DFT results

PBEsol gives a 2-atom Ta cluster on bare β-Si3N4(0001) (unreacted with the surface) (remark: the same calculation in r2SCAN+rVV10 missed its lab check; an atom lies within the surface; the surface is metastable, as it has a lower form; the flat form isn't level) a total energy difference, heaped or upright configuration minus flat-lying configuration of 0.04 eV.
RPBE predicts that Fe_2 on O-terminated TiN(111), O filling every site of the next N layer (no chemical reaction with the support) (remark: the same calculation in r2SCAN+rVV10 missed its lab check; an idealized termination) has a total energy difference, heaped or upright configuration minus flat-lying configuration of 0.33 eV.